Compound & Space group & Method & Shear modulus G [GPa] & Young's modulus [GPa] \\
\hline
rhombohedral Sc2CF2 & R-3m & r2SCAN+rVV10 & 40.9 & 101 \\
orthorhombic BeZn2O3 & Cmc21 & DFT (PBE) & 65 & 172 \\